Calculated properties

When cubic V₂MnOs (#225) is calculated with r2SCAN, the formation energy is -0.31 eV per atom.
When monoclinic PrNdW₂N₆ (#7) is calculated with r²SCANh, the formation energy is -1.13 eV per atom.
We ran PBEsol on cubic MgNi₂Si (#225) and found that its formation energy is -0.42 eV per atom.
When cubic RhSi₂ (#225) is calculated with r2SCAN, the formation energy is -0.49 eV per atom.
We ran r²SCAN+rVV10 on rhombohedral Rb₄NaEr₂(SeO₃)F₉ (#160) and found that its formation energy is -3.22 eV per atom.
When TaMo2S6 (Cmcm) is calculated with r2SCAN, the formation energy is -1.05 eV per atom.
We ran r²SCAN+U on Ni5O8 (R-3m) and found that its formation energy is -0.90 eV per atom.
We ran r2SCAN on monoclinic zinc diarsenide and found that its formation energy is -0.22 eV per atom. Experimentally, it has a formation enthalpy of -7.6 kcal/mol (298 K).
We ran HSE06 on rhombohedral ordered PbZr₀.₅Ti₀.₅O₃ (#160) and found that its formation energy is -2.44 eV per atom.
When cubic V₂MoTc (#225) is calculated with r2SCAN, the formation energy is -0.30 eV per atom.
We ran r²SCAN+U on Ca2FeOsO6 (P21) and found that its formation energy is -2.30 eV per atom.
When tetragonal Li₂SrGeS₄ (#121) is calculated with HSE06, the formation energy is -1.37 eV per atom.
When LaSiBO5 (Pc) is calculated with HSE06, the formation energy is -3.02 eV per atom.
We ran r2SCAN on Ag2ZnSiO4 (Pc) and found that its formation energy is -1.60 eV per atom.
When orthorhombic TlCuThTe₃ (#62) is calculated with HSE06, the formation energy is -0.88 eV per atom.
When tau-Ti₂Co₂₁B₆ is calculated with r2SCAN, the formation energy is -0.22 eV per atom.